Calculated properties

Compound & Symmetry & Case & Theory & Remark & ħω_p of the lowest plasmon (most conductive polarisation or polarisation average) [eV] \\
\hline
Nb$_3$S$_4$ & P6$_3$/m & - & r²SCAN, for the best-conducting or the mean polarisation & above a zero of ε1 at 0.85 eV that is too damped to count & 21.92 \\
CaPtIn$_2$ & Cmcm & - & r²SCAN, for the best-conducting or the mean polarisation & - & 12.05 \\
KSrHg$_2$ & Fm$\bar{3}$m & - & r²SCAN, for the best-conducting or the mean polarisation & above a zero of ε1 at 3.48 eV that is too damped to count & 6.70 \\
Mg4Cd2In2Te & I4/mmm & wavelength: 800, thickness: 10 & PBE, for the best-conducting or the mean polarisation & - & 11.26 \\
MgAuAl & Pnma & wavelength: 300, thickness: 10 & PBE, for the best-conducting or the mean polarisation & - & 14.65 \\
NaBaTl7 & P-6m2 & wavelength: 633, thickness: 10 & r²SCAN, for the best-conducting or the mean polarisation & above a zero of ε1 at 0.57 eV that is too damped to count & 9.77 \\
SrAu & Pm-3m & - & r²SCAN, for the best-conducting or the mean polarisation & above a zero of ε1 at 2.48 eV that is too damped to count & 9.87 \\
HgCd$_2$ & I4/mmm & - & r²SCAN+rVV10, for the best-conducting or the mean polarisation & - & 7.42 \\